Compound, Space group, System, Method, Remark, Result
the reaction HCHO* → CH2* + O* on Si-terminated CoSi2(111), -, -, harmonic transition-state theory on optB88-vdW//rev-vdW-DF2, the same calculation in rev-vdW-DF2 missed its lab check on barriers, "log10 kf(200 °C) in s⁻¹ 7.8; log10 kf(300 °C) in s⁻¹ 8.8; log10 kf(400 °C) in s⁻¹ 9.5; log10(k_rev/s⁻¹) at 300 °C, per site at unit coverages 3.9; reactive sticking coefficient at 300 °C (log10) 0.0"
an isolated pair of neutral F and La atoms, -, "lowest electronic state found, relative to the separate atoms", scalar-relativistic CCSD(T), not checked against measurements; the basis may hold a barely bound electron too tightly, E_int at R = 0.35 Å 2548.8 eV
gaseous LaCl3(PH3), -, name: trichloro(phosphine)lanthanum, ωB97M-V//ωB97X-D3(BJ), -, "E(cation, optimized) − E(cation, neutral geometry) -1.60 eV; energy change of the anion on relaxation from the neutral geometry -0.55 eV"
InGaZnO4, P2/m, "Li on Zn's site next to a vacancy of O, Ga and Zn ordered in rows, charge 0, spin 1/2, on the O site with 3 In and 1 Zn at a mean 2.12 Å, about Cs symmetry, nucleus: Ga with 5 O at 1.86 to 2.14 Å, 3.61 Å from the atom with the most spin, mean of 2 alike", PBEsol on HSE06 geometries, this charge is never the stable one; the isotropic part lacks core polarization, Fermi contact term for ⁶⁹Ga 85.7 MHz; ⁶⁹Ga anisotropic hyperfine parameter b (A∥ = a + 2b) 1.32 MHz
"H-precovered Si0.75Ge0.25(001)-(2×1), reaction site excepted, under −1.0% epitaxial strain to match Si", -, "reaction SiH2Cl2(g) → SiH2Cl* + Cl* (dissociative adsorption) at the two atoms of one dimer (bare Si and bare Si), periodic surface cell, 2.36 nm²", ωB97M-V//r2SCAN+rVV10, r2SCAN+rVV10 missed its lab check on barriers; one random arrangement of the alloy, "Ea (relative to the adsorbed state) 0.12 eV; apparent barrier referenced to separated reactants -0.41 eV; reverse barrier height Eb,rev 2.09 eV; overall reaction barrier, maximum energy rise from any state to a subsequent state 0.12 eV"
near-interface oxygen vacancy in a-Al2O3/a-InGa3Zn2O8, -, "6.7 Å into the amorphous InGa3Zn2O8 from interface 2, total charge 0, reaction: the O vacancy + H2 → 2 H on its cations", r2SCAN + transition-state theory with a kT/h prefactor, one path at one site in one model; not checked against measurements, "log10 kf (kf in s⁻¹, ZPE-corrected) at 125 °C 0.1; log10 kf (kf in s⁻¹, ZPE-corrected) at 400 °C 5.6; log10 of the reverse-reaction rate per second with zero-point vibrational energy correction, 125 °C 3.4; log10 of the reverse-reaction rate per second with zero-point vibrational energy correction, 400 °C 7.5"
"dried amorphous SiO2, with strained, exposed Si and 1.4 free OH per nm²", -, "F atom (bonded to Si of the surface; F-surface Si 1.58 Å) of reacted NF3 (split into FNO (with O from the slab, with no bond to the surface) and 2 × F (on Si)), coverage 0.69 per nm²", PBEsol ΔSCF on r2SCAN+rVV10 geometries, "its lab check passed, but had no case like this; one small patch, and a learned potential made the glass; the surface is metastable, as it has a lower form; other products may be lower", "F 1s core-level binding energy (CLBE, from the surface's pre-adsorption vacuum level, aligned to one measured peak) 692.47 eV"
the gas-phase dissociation MoCl2(OEt) → MoCl2 + OEt, -, -, B2GP-PLYP-D3(BJ)//ωB97X-D3(BJ), not checked against measurements; a structure keeps a stray imaginary mode, BDE(0 K) 4.01 eV
clean Ge(111)-2×2 with adatoms, -, "reaction PH3(g) → PH2* + H* (dissociative adsorption; PH2 goes to the Ge rest atom and H to the Ge adatom) at an adatom and the nearest rest atom (bare Ge and bare Ge), 1.66 nm² cell", HSE06-D3(BJ)//r2SCAN+rVV10, r2SCAN+rVV10 missed its lab check on barriers, "Ea (relative to the adsorbed state) 0.40 eV; apparent barrier referenced to separated reactants -0.02 eV; reverse barrier height Eb,rev 1.10 eV; overall reaction barrier, maximum energy rise from any state to a subsequent state 0.40 eV"
the reaction CH2CHCO* + O* → CHCHCO* + OH* on Rh(111), -, -, rev-vdW-DF2, this method missed its lab check, energy barrier measured from the isolated adsorbed reactants 1.46 eV
"bare NiSi(010), in the setting Pnma, whose b is the shortest axis", -, "surface Si atom (bonded to 4 Ni and Si, and to S of the adsorbate; level with the adsorbate-free surface's top heavy atom) beside intact adsorbed COS, coverage 0.89 per nm²", r2SCAN+rVV10, "the thin slab distorts; the surface is metastable, as it has a lower form", smallest bonded Si–Ni distance 2.24 Å; length of the longest silicon–nickel bond 2.38 Å; Si–Si bond length 2.58 Å; silicon–sulfur bond distance to the adsorbate 2.33 Å
nitrogen vacancy near the Si4O5N2/Si(001) interface, -, "in a-Si4O5N2 3.4 Å from interface 1, at a site bound to 3 Si, Fermi energy at the Si valence-band edge, against the isolated N2 molecule", r²SCAN, one site in one model; the defect moves or rebonds away from this site; includes a wider rearrangement of the stack; not checked against measurements, formation energy of the defect with charge q = +1 2.88 eV
"aqueous conversion of [Zn(C3H6NO3)(H2O)4]⁺ (octahedral, singlet, ligand bound by 1 amine N and 1 carboxyl O, protonated at alcohol O) to [Zn(C3H6NO3)(H2O)3]⁺ (square pyramidal, singlet, ligand bound by 1 amine N and 1 carboxyl O, protonated at alcohol O)", -, "balanced by liquid water; ligand, in any protonation state: L-serinate", r2SCAN-D4/SMD//B3LYP-D4 with no outer waters, not checked against measurements, ΔG° at 25 °C 6.0 kJ/mol
"phenol adsorbed on bare Si(100), with buckled dimers (p(2×2))", -, "non-dissociative adsorption, θ = 0.85 nm⁻²", rev-vdW-DF2//r2SCAN+rVV10, the same calculation in r2SCAN+rVV10 missed its lab check, "adsorption energy, defined as E(adsorbate/surface) − E(surface) − E(free adsorbate) -1.46 eV"
the reaction SiH2Cl2* → SiH2Cl* + Cl* on Si-terminated C54-TiSi2(111), -, -, RPBE//rev-vdW-DF2, "only an estimate, as no saddle converged", "transition-state level on the energy profile, with the gas-phase reactant as zero 0.47 eV"
β-Si3N4, "P6_3/m, No. 176", "tantalum interstitial (Ta_i), charge 0, spin 1/2, about S6 symmetry, nucleus: Si with 4 N at 1.73 to 1.75 Å, 3.48 Å from the atom with the most spin, mean of 6 alike", DD-PBE0 on HSE06 geometries, the isotropic part lacks core polarization, Si-29 contact hyperfine constant -0.62 MHz; axial component b of the ²⁹Si hyperfine tensor (A∥ = a + 2b) -0.35 MHz